| crystal | system | theory | remark | result |
|---|---|---|---|---|
| a free-standing (100) film of 6 cation layers cut from antipolar orthorhombic (Pbca) Hf0.5Zr0.5O2 | indexed on a 10.0 × 5.2 × 5.1 Å cell, Hf and Zr in alternate planes, with 2 HCl taken up on each face per 27 Å² cell | one-shot HSE06 on r2SCAN+rVV10 orbitals and geometries | this method missed its lab check; sensitive to the arrangement of H; the k-mesh can miss a band edge | ionisation potential from the bulk valence band maximum averaged over the two faces 9.61 eV |
| freestanding ZrO2 membrane with (001) faces and 2 cation layers, derived from the tetragonal P42/nmc polymorph | indexed on a 3.6 × 3.6 × 5.2 Å cell, with 2 H2O taken up on each face per 26 Å² cell | r2SCAN+rVV10 | the same calculation in HSE06 missed its lab check; it may have no barrier to the lower form; sensitive to the arrangement of H; only metastable; the k-mesh can miss a band edge | bulk-based ionization potential (IP) of the surface with higher E_vac 6.13 eV; bulk-referenced ionization potential on the side with the lower vacuum level 5.51 eV |